DFT results

* HfRh2Zn (space group Immm): HSE DOS near EF (about ±0.4 eV) 0.163 states/eV per atom